{"compound": "Ta2NbW2C5", "space_group": "R-3m", "system": "+3% biaxial strain in (0001), no Poisson relaxation", "method": "PET-MAD-S 1.6 (machine-learned potential)", "energy relative to the unstrained cell [meV/atom]": 36.83, "mean in-plane stress, positive in tension [GPa]": 17.66}
{"compound": "LiHS", "space_group": "Ama2", "system": "+4.5% shear strain between [001] and [010]", "method": "GGA-PBEsol", "energy relative to the unstrained cell [meV/atom]": 2.147, "shear stress [GPa]": 1.007}
{"compound": "ilmenite-type manganese metagermanate", "space_group": "R-3", "system": "-2.4% uniaxial strain parallel to [0001]", "method": "rigid-ion Morse (force field)", "energy relative to the unstrained cell [meV/atom]": 4.514, "uniaxial stress, positive in tension [GPa]": -5.745}
{"compound": "HgClI", "space_group": "P-4m2", "system": "+1.5% [100]/[001] shear strain", "method": "PBE+D3(BJ)", "energy relative to the unstrained cell [meV/atom]": 0.046, "shear stress [GPa]": 0.028}
{"compound": "stannite CZTSe", "system": "+1.6% biaxial strain in (001), no Poisson relaxation", "method": "SevenNet-0 (machine-learned potential)", "energy relative to the unstrained cell [meV/atom]": 4.212, "mean in-plane stress, positive in tension [GPa]": 1.707}
{"compound": "NiFe", "space_group": "R-3m", "system": "+1.5% (0001) biaxial strain", "method": "EAM (force field)", "energy relative to the unstrained cell [meV/atom]": 5.269, "mean in-plane stress, positive in tension [GPa]": 4.943}
{"compound": "Al4PAs2Sb", "space_group": "Pmm2", "system": "+1% uniaxial strain parallel to [001]", "method": "GFN1-xTB (tight binding)", "energy relative to the unstrained cell [meV/atom]": 0.368, "uniaxial stress, positive in tension [GPa]": 0.531}
{"compound": "Ge5Si2C", "space_group": "P3m1", "system": "+1% (0001) biaxial strain", "method": "PET-OMat-S (machine-learned potential)", "energy relative to the unstrained cell [meV/atom]": 2.068, "mean in-plane stress, positive in tension [GPa]": 1.637}
{"compound": "HfSiC2", "space_group": "P63mc", "system": "+1% (10-10) biaxial strain", "method": "SevenNet-0 (machine-learned potential)", "energy relative to the unstrained cell [meV/atom]": 2.297, "mean in-plane stress, positive in tension [GPa]": 2.865}
{"compound": "NbV3O8", "space_group": "Cmmm", "system": "+3.38% shear strain between [001] and [010]", "method": "MACE-MPA-0 (machine-learned potential)", "energy relative to the unstrained cell [meV/atom]": 3.279, "shear stress [GPa]": 2.864}
{"compound": "ZrTaNbN3", "space_group": "Imm2", "system": "+1% uniaxial strain parallel to [100]", "method": "PET-OMat-S (machine-learned potential)", "energy relative to the unstrained cell [meV/atom]": 0.815, "uniaxial stress, positive in tension [GPa]": 2.349}
{"compound": "Ge3Si3N8", "space_group": "C2", "system": "+1.6% uniaxial strain along [001]", "method": "GGA-PBEsol", "energy relative to the unstrained cell [meV/atom]": 1.595, "uniaxial stress, positive in tension [GPa]": 3.118}
{"compound": "4H-zinc sulphide", "space_group": "P63mc", "system": "+0.8% (0001) biaxial strain", "method": "GGA-PBEsol", "energy relative to the unstrained cell [meV/atom]": 1.043, "mean in-plane stress, positive in tension [GPa]": 1.238}
{"compound": "HfZrN", "space_group": "Cmmm", "system": "-3.6% (100) biaxial strain", "method": "GGA-PBE", "remark": "doubtful", "energy relative to the unstrained cell [meV/atom]": 57.44}
{"compound": "Ba2ZrTiO6", "space_group": "P4/mmm", "system": "-0.75% (001) biaxial strain", "method": "PET-OMat-S (machine-learned potential)", "energy relative to the unstrained cell [meV/atom]": 1.648, "mean in-plane stress, positive in tension [GPa]": -2.496}
{"compound": "GeSi2C2Sn", "space_group": "Cm", "system": "+0.75% biaxial strain in the (100) plane", "method": "PET-OMat-S (machine-learned potential)", "energy relative to the unstrained cell [meV/atom]": 1.413, "mean in-plane stress, positive in tension [GPa]": 1.922}
{"compound": "sulphur", "space_group": "P3121", "system": "+2.25% (0001) biaxial strain", "method": "PET-OMAD-S+D3(BJ) (machine-learned potential)", "remark": "doubtful: it relaxed to a cell whose proportions differ from the given one's by over 8%", "energy relative to the unstrained cell [meV/atom]": 1.749, "mean in-plane stress, positive in tension [GPa]": 0.452}
{"compound": "rock-salt sodium hydride", "system": "-2.25% (001) biaxial strain", "method": "GGA-PBEsol", "energy relative to the unstrained cell [meV/atom]": 2.633, "mean in-plane stress, positive in tension [GPa]": -1.381}
{"compound": "Si3Ge5", "space_group": "Pm", "system": "+2% biaxial strain in the (010) plane, other dimensions held", "method": "PET-MAD-S 1.6 (machine-learned potential)", "energy relative to the unstrained cell [meV/atom]": 9.544, "mean in-plane stress, positive in tension [GPa]": 3.356}
{"compound": "Hf2Zr3O10", "space_group": "C2/m", "system": "+3% shear strain between [001] and [010]", "method": "GGA-PBEsol", "energy relative to the unstrained cell [meV/atom]": 2.113, "shear stress [GPa]": 2.109}
{"compound": "zirconium dioxide", "space_group": "Pca21", "system": "-3% uniaxial strain parallel to [010]", "method": "PET-MAD-S 1.6 (machine-learned potential)", "energy relative to the unstrained cell [meV/atom]": 9.478, "uniaxial stress, positive in tension [GPa]": -8.762}
{"compound": "ordered Al0.25In0.75N", "space_group": "Cm", "system": "-0.75% (010) biaxial strain", "method": "GFN1-xTB (tight binding)", "energy relative to the unstrained cell [meV/atom]": 0.757, "mean in-plane stress, positive in tension [GPa]": -1.018}
{"compound": "LaRuSi", "space_group": "P4/nmm", "system": "-4.5% biaxial strain in the (001) plane", "method": "SevenNet-0 (machine-learned potential)", "energy relative to the unstrained cell [meV/atom]": 37.27, "mean in-plane stress, positive in tension [GPa]": -6.022}
{"compound": "tantalum tetratelluride", "space_group": "P4/mcc", "system": "-3.6% (001) biaxial strain", "method": "r²SCAN", "remark": "doubtful", "energy relative to the unstrained cell [meV/atom]": 27.25}